First-principles data

[GGA-PBEsol] orthorhombic PbAu5K3 (No. 74), r2SCAN-optimized geometry with lattice parameters a < c < b: (ρ₀λ)_a, constant mean free path = 26.4 ×10⁻¹⁶ Ω m², resistivity–mean free path product for transport along b, constant-λ approximation = 77.2 ×10⁻¹⁶ Ω m², ρ₀λ product along c (constant mean free path approximation) = 59.2 ×10⁻¹⁶ Ω m², ρλ (constant λ, from direction-averaged σ) = 44.3 ×10⁻¹⁶ Ω m²